First-principles data

Task: estimate the scalar-relativistic r2SCAN result for an isolated Ga⁰–Kr⁰ atom pair (lowest state found, E_int/Vnn, with Vnn the nuclear repulsion energy) (remark: not checked against measurements).
Answer: screening function χ at an internuclear separation of 2 Å 0.000395, screening function χ at an internuclear separation of 2.2 Å 0.000218, screening function χ at an internuclear separation of 2.4 Å 0.000116, screening function χ at an internuclear separation of 2.6 Å 5.89e-05, screening function χ at an internuclear separation of 2.8 Å 2.67e-05 and screening function χ at an internuclear separation of 3 Å 9.35e-06